{"compound": "AgVP2S6", "space_group": "#13", "method": "r2SCAN+rVV10", "mean phonon frequency ⟨ω⟩ for Ag atoms [1/cm]": 49, "mean phonon frequency ⟨ω⟩ for V atoms [1/cm]": 199, "mean phonon frequency ⟨ω⟩ for P atoms [1/cm]": 403, "mean phonon frequency ⟨ω⟩ for S atoms [1/cm]": 250}
{"compound": "SrHCl", "space_group": "#129", "method": "r2SCAN meta-GGA", "mean phonon frequency ⟨ω⟩ for Sr atoms [1/cm]": 118, "mean phonon frequency ⟨ω⟩ for H atoms [1/cm]": 880, "mean phonon frequency ⟨ω⟩ for Cl atoms [1/cm]": 149}
{"compound": "brucite-type Cd(OH)2", "method": "r2SCAN+rVV10", "mean phonon frequency ⟨ω⟩ for Cd atoms [1/cm]": 123, "mean phonon frequency ⟨ω⟩ for O atoms [1/cm]": 376, "mean phonon frequency ⟨ω⟩ for H atoms [1/cm]": 1599}
{"compound": "Ag3AsO4", "space_group": "#161", "method": "r2SCAN meta-GGA", "mean phonon frequency ⟨ω⟩ for Ag atoms [1/cm]": 80, "mean phonon frequency ⟨ω⟩ for As atoms [1/cm]": 307, "mean phonon frequency ⟨ω⟩ for O atoms [1/cm]": 417}
{"compound": "Nd2MgRuO6", "space_group": "#14", "method": "r2SCAN meta-GGA", "mean phonon frequency ⟨ω⟩ for Nd atoms [1/cm]": 130, "mean phonon frequency ⟨ω⟩ for Mg atoms [1/cm]": 347, "mean phonon frequency ⟨ω⟩ for Ru atoms [1/cm]": 260, "mean phonon frequency ⟨ω⟩ for O atoms [1/cm]": 407}
{"compound": "tetragonal CdP2", "method": "r2SCAN meta-GGA", "mean phonon frequency ⟨ω⟩ for Cd atoms [1/cm]": 100, "mean phonon frequency ⟨ω⟩ for P atoms [1/cm]": 301}
{"compound": "Cr2WF8", "space_group": "P-1", "method": "r2SCAN+U", "mean phonon frequency ⟨ω⟩ for Cr atoms [1/cm]": 222, "mean phonon frequency ⟨ω⟩ for W atoms [1/cm]": 173, "mean phonon frequency ⟨ω⟩ for F atoms [1/cm]": 297}
{"compound": "RbGdW2O8", "space_group": "#15", "method": "r2SCAN meta-GGA", "mean phonon frequency ⟨ω⟩ for Rb atoms [1/cm]": 98, "mean phonon frequency ⟨ω⟩ for Gd atoms [1/cm]": 131, "mean phonon frequency ⟨ω⟩ for W atoms [1/cm]": 202, "mean phonon frequency ⟨ω⟩ for O atoms [1/cm]": 462}
{"compound": "rock-salt RbH", "space_group": "Fm-3m", "method": "r2SCAN+rVV10", "mean phonon frequency ⟨ω⟩ for Rb atoms [1/cm]": 64, "mean phonon frequency ⟨ω⟩ for H atoms [1/cm]": 580}
{"compound": "BaMgBiF", "space_group": "P4/nmm", "method": "r2SCAN+rVV10", "mean phonon frequency ⟨ω⟩ for Ba atoms [1/cm]": 90, "mean phonon frequency ⟨ω⟩ for Mg atoms [1/cm]": 214, "mean phonon frequency ⟨ω⟩ for Bi atoms [1/cm]": 75, "mean phonon frequency ⟨ω⟩ for F atoms [1/cm]": 207}
{"compound": "Sr2GaGeN", "space_group": "#11", "method": "r2SCAN meta-GGA", "mean phonon frequency ⟨ω⟩ for Sr atoms [1/cm]": 119, "mean phonon frequency ⟨ω⟩ for Ga atoms [1/cm]": 181, "mean phonon frequency ⟨ω⟩ for Ge atoms [1/cm]": 142, "mean phonon frequency ⟨ω⟩ for N atoms [1/cm]": 375}
{"compound": "rhombohedral La2CoMnO6", "method": "r2SCAN+U", "mean phonon frequency ⟨ω⟩ for La atoms [1/cm]": 125, "mean phonon frequency ⟨ω⟩ for Co atoms [1/cm]": 239, "mean phonon frequency ⟨ω⟩ for Mn atoms [1/cm]": 348, "mean phonon frequency ⟨ω⟩ for O atoms [1/cm]": 388}
{"compound": "SnNb3S6", "space_group": "#193", "method": "r2SCAN meta-GGA", "mean phonon frequency ⟨ω⟩ for Sn atoms [1/cm]": 72, "mean phonon frequency ⟨ω⟩ for Nb atoms [1/cm]": 209, "mean phonon frequency ⟨ω⟩ for S atoms [1/cm]": 288}
{"compound": "CoNi7", "space_group": "#225", "method": "r2SCAN meta-GGA", "mean phonon frequency ⟨ω⟩ for Co atoms [1/cm]": 214, "mean phonon frequency ⟨ω⟩ for Ni atoms [1/cm]": 213}
{"compound": "Ho(SeO3)F", "space_group": "#14", "method": "r2SCAN meta-GGA", "mean phonon frequency ⟨ω⟩ for Ho atoms [1/cm]": 135, "mean phonon frequency ⟨ω⟩ for Se atoms [1/cm]": 266, "mean phonon frequency ⟨ω⟩ for O atoms [1/cm]": 433, "mean phonon frequency ⟨ω⟩ for F atoms [1/cm]": 301}
{"compound": "Heusler Ru2MnGa", "space_group": "#225", "method": "r2SCAN meta-GGA", "mean phonon frequency ⟨ω⟩ for Ru atoms [1/cm]": 179, "mean phonon frequency ⟨ω⟩ for Mn atoms [1/cm]": 236, "mean phonon frequency ⟨ω⟩ for Ga atoms [1/cm]": 199}
{"compound": "huanghoite (BaCe(CO3)2F)", "method": "r2SCAN+U", "mean phonon frequency ⟨ω⟩ for Ba atoms [1/cm]": 84, "mean phonon frequency ⟨ω⟩ for Ce atoms [1/cm]": 131, "mean phonon frequency ⟨ω⟩ for C atoms [1/cm]": 1015, "mean phonon frequency ⟨ω⟩ for O atoms [1/cm]": 498, "mean phonon frequency ⟨ω⟩ for F atoms [1/cm]": 194}
{"compound": "normal spinel Mg2TiO4", "space_group": "Fd-3m", "method": "r2SCAN meta-GGA", "mean phonon frequency ⟨ω⟩ for Mg atoms [1/cm]": 339, "mean phonon frequency ⟨ω⟩ for Ti atoms [1/cm]": 373, "mean phonon frequency ⟨ω⟩ for O atoms [1/cm]": 455}
{"compound": "ZrSnO3", "space_group": "#148", "method": "r2SCAN+rVV10", "mean phonon frequency ⟨ω⟩ for Zr atoms [1/cm]": 221, "mean phonon frequency ⟨ω⟩ for Sn atoms [1/cm]": 132, "mean phonon frequency ⟨ω⟩ for O atoms [1/cm]": 404}
{"compound": "TiRuIrGa", "space_group": "#216", "method": "r2SCAN meta-GGA", "phonon band center [1/cm]": 197, "Debye temperature from the first moment of the phonon density of states [K]": 377, "largest gap in the vibrational density of states (VDOS) [1/cm]": 14, "vibrational zero-point energy [meV/atom]": 36.6, "gravimetric heat capacity at constant volume (298 K) [kJ/(kg K)]": 0.224}
{"compound": "rhombohedral AgTaO3", "space_group": "#161", "method": "r2SCAN meta-GGA", "mean phonon frequency ⟨ω⟩ for Ag atoms [1/cm]": 85, "mean phonon frequency ⟨ω⟩ for Ta atoms [1/cm]": 163, "mean phonon frequency ⟨ω⟩ for O atoms [1/cm]": 399}
{"compound": "FeB", "space_group": "#63", "method": "r2SCAN meta-GGA", "mean phonon frequency ⟨ω⟩ for Fe atoms [1/cm]": 248, "mean phonon frequency ⟨ω⟩ for B atoms [1/cm]": 582}
{"compound": "EuBi2S4", "space_group": "#62", "method": "r2SCAN meta-GGA", "mean phonon frequency ⟨ω⟩ for Eu atoms [1/cm]": 78, "mean phonon frequency ⟨ω⟩ for Bi atoms [1/cm]": 71, "mean phonon frequency ⟨ω⟩ for S atoms [1/cm]": 192}
{"compound": "Fe6AlGe", "space_group": "#123", "method": "r2SCAN meta-GGA", "mean phonon frequency ⟨ω⟩ for Fe atoms [1/cm]": 210, "mean phonon frequency ⟨ω⟩ for Al atoms [1/cm]": 311, "mean phonon frequency ⟨ω⟩ for Ge atoms [1/cm]": 183}
{"compound": "CsHf2(PO4)3", "space_group": "R-3c", "method": "r2SCAN meta-GGA", "mean phonon frequency ⟨ω⟩ for Cs atoms [1/cm]": 69, "mean phonon frequency ⟨ω⟩ for Hf atoms [1/cm]": 165, "mean phonon frequency ⟨ω⟩ for P atoms [1/cm]": 660, "mean phonon frequency ⟨ω⟩ for O atoms [1/cm]": 506}
{"compound": "ordered SnSe0.5S0.5", "space_group": "#11", "method": "r2SCAN+rVV10", "mean phonon frequency ⟨ω⟩ for Sn atoms [1/cm]": 92, "mean phonon frequency ⟨ω⟩ for Se atoms [1/cm]": 126, "mean phonon frequency ⟨ω⟩ for S atoms [1/cm]": 201}
{"compound": "Cs2CaF4", "space_group": "#139", "method": "r2SCAN meta-GGA", "mean phonon frequency ⟨ω⟩ for Cs atoms [1/cm]": 63, "mean phonon frequency ⟨ω⟩ for Ca atoms [1/cm]": 250, "mean phonon frequency ⟨ω⟩ for F atoms [1/cm]": 199}
{"compound": "Cu2ZnSiSeS3", "space_group": "#8", "method": "r2SCAN meta-GGA", "mean phonon frequency ⟨ω⟩ for Cu atoms [1/cm]": 121, "mean phonon frequency ⟨ω⟩ for Zn atoms [1/cm]": 140, "mean phonon frequency ⟨ω⟩ for Si atoms [1/cm]": 369, "mean phonon frequency ⟨ω⟩ for Se atoms [1/cm]": 169, "mean phonon frequency ⟨ω⟩ for S atoms [1/cm]": 283}
{"compound": "CrSb2S6", "space_group": "#12", "method": "r2SCAN+rVV10", "mean phonon frequency ⟨ω⟩ for Cr atoms [1/cm]": 234, "mean phonon frequency ⟨ω⟩ for Sb atoms [1/cm]": 135, "mean phonon frequency ⟨ω⟩ for S atoms [1/cm]": 230}
{"compound": "K3Tl3SnO8", "space_group": "R-3m", "method": "r2SCAN meta-GGA", "mean phonon frequency ⟨ω⟩ for K atoms [1/cm]": 140, "mean phonon frequency ⟨ω⟩ for Tl atoms [1/cm]": 109, "mean phonon frequency ⟨ω⟩ for Sn atoms [1/cm]": 194, "mean phonon frequency ⟨ω⟩ for O atoms [1/cm]": 366}
{"compound": "hexagonal Pd2Ge", "method": "r2SCAN meta-GGA", "mean phonon frequency ⟨ω⟩ for Pd atoms [1/cm]": 125, "mean phonon frequency ⟨ω⟩ for Ge atoms [1/cm]": 168}
{"compound": "ordered Cd0.5Zn0.5O", "space_group": "#33", "method": "r2SCAN meta-GGA", "mean phonon frequency ⟨ω⟩ for Cd atoms [1/cm]": 120, "mean phonon frequency ⟨ω⟩ for Zn atoms [1/cm]": 183, "mean phonon frequency ⟨ω⟩ for O atoms [1/cm]": 419}